Simulation summary

We ran PW91 on a freestanding sheet of Cl4 Mg1 Zn1 and found that its conduction band minimum below the vacuum level is 3.55 eV.
We ran r2SCAN on a sheet of Mo3Se2S4 and found that its conduction band minimum below the vacuum level is 4.25 eV.
When a freestanding sheet of Mo1 Te2 (in-plane strain: +3.6%, biaxial) is calculated with r2SCAN, the conduction band minimum below the vacuum level is 4.39 eV.
When a freestanding sheet of Cl2 Ni1 is calculated with TPSS, the conduction band minimum below the vacuum level is 5.31 eV.
When a freestanding sheet of Al1 Cl3 (in-plane strain: -1%, biaxial) is calculated with PBEsol, the conduction band minimum below the vacuum level is 2.25 eV.
When a freestanding sheet of S5 Se3 Zr4 is calculated with MS2, the conduction band minimum below the vacuum level is 5.24 eV.
We ran SCAN on a freestanding sheet of In1 S1 and found that its conduction band minimum below the vacuum level is 4.41 eV.
When a freestanding sheet of Bi1 Sb1 Te3 is calculated with PBEsol, the conduction band minimum below the vacuum level is 4.36 eV.
When a freestanding sheet of Ge1 S2 Sb2 Te2 is calculated with LDA (remark: doubtful), the conduction band minimum below the vacuum level is 4.91 eV.
When a sheet of InGaSe2 (-1.6% uniaxial strain in its plane, at right angles to a shortest lattice vector) is calculated with SCAN (remark: doubtful), the conduction band minimum below the vacuum level is 4.27 eV.
We ran SCAN on a freestanding sheet of Cd1 S1 Se1 Sn1 (in-plane strain: -0.8%, biaxial) (remark: doubtful) and found that its conduction band minimum below the vacuum level is 3.56 eV.
When a sheet of GeSb2SeTe3 (+0.5% uniaxial strain along a shortest lattice vector) is calculated with HSE06 (remark: doubtful), the conduction band minimum below the vacuum level is 4.70 eV.
We ran PBE0@PBE on a sheet of PbCl2 and found that its conduction band minimum below the vacuum level is 3.57 eV.
When a freestanding sheet of Cl1 Sc1 Te1 (keeping the GaTeCl lattice) is calculated with r2SCAN, the conduction band minimum below the vacuum level is 5.20 eV.
We ran PBE+D3(BJ) on a freestanding sheet of Ge1 S1 Se1 (remark: doubtful) and found that its conduction band minimum below the vacuum level is 5.85 eV.
We ran PBE on a freestanding sheet of S1 Se5 Sn3 (remark: doubtful) and found that its conduction band minimum below the vacuum level is 5.21 eV.
We ran r2SCAN on a freestanding sheet of Mo1 S4 W1 and found that its conduction band minimum below the vacuum level is 4.09 eV.
When a freestanding sheet of Sb3 Sc1 Se2 Te4 (uniaxial strain of +4.8% in the sheet plane, transverse to the shortest primitive vector) is calculated with PBE (remark: doubtful), the conduction band minimum below the vacuum level is 4.22 eV.
We ran PBE on a freestanding sheet of Mo1 Se2 (keeping the MoS₂ lattice) and found that its conduction band minimum below the vacuum level is 3.76 eV.
We ran revPBE on a freestanding sheet of Mo1 S2 Se2 W1 and found that its conduction band minimum below the vacuum level is 3.79 eV.
We ran PBE on a freestanding sheet of Mo1 Se1 Te1 (uniaxial strain of +1.2% in the sheet plane, transverse to the shortest primitive vector) and found that its conduction band minimum below the vacuum level is 3.92 eV.
We ran PBE on a sheet of GeSe and found that its conduction band minimum below the vacuum level is 3.39 eV.
We ran PBE on a sheet of GaS and found that its conduction band minimum below the vacuum level is 3.93 eV.
When a freestanding sheet of S1 Se1 W1 is calculated with PBE (remark: doubtful), the conduction band minimum below the vacuum level is 4.10 eV.
When a freestanding sheet of Ge1 S1 is calculated with HSE06@PBE, the conduction band minimum below the vacuum level is 2.95 eV.
When a freestanding sheet of Ga6 S3 Se2 Te1 (+1.6% uniaxial strain along the shortest lattice vector, other dimensions fixed) is calculated with PBEsol (remark: doubtful), the conduction band minimum below the vacuum level is 4.31 eV.
When a freestanding sheet of Mo1 S2 (in-plane strain: -1.2%, biaxial) is calculated with r2SCAN, the conduction band minimum below the vacuum level is 4.19 eV.
We ran PBEsol+SOC on a freestanding sheet of S3 Se1 W2 (remark: doubtful) and found that its conduction band minimum below the vacuum level is 3.64 eV.
When a sheet of AgInI2 is calculated with LAK, the conduction band minimum below the vacuum level is 3.19 eV.
When a freestanding sheet of Pb1 S1 is calculated with WC, the conduction band minimum below the vacuum level is 2.92 eV.
When a sheet of HfSSe (+2% biaxial strain in its plane) is calculated with LDA, the conduction band minimum below the vacuum level is 5.25 eV.
We ran HSE06@PBE on a freestanding sheet of Bi1 S3 Sb1 (remark: doubtful) and found that its conduction band minimum below the vacuum level is 5.16 eV.